CaZrO<sub>3</sub> (Pnma, #62) by r²SCAN => quadrupole coupling size (Zr) 21.6 MHz, highest NQR line (Zr) 6.20 MHz
Sn<sub>2</sub>P<sub>2</sub>S<sub>6</sub> (R-3, #148) by r²SCAN+rVV10 => quadrupole coupling size (S) 27.7 MHz, highest NQR line (S) 13.9 MHz
DyNi2Ge2 (I4/mmm) by r²SCAN => quadrupole coupling size (Ge) 36.2 MHz, highest NQR line (Ge) 6.03 MHz
RuB (P6<sub>3</sub>/mmc, #194) by r²SCAN => quadrupole coupling size (B) 0.525 MHz, highest NQR line (B) 0.263 MHz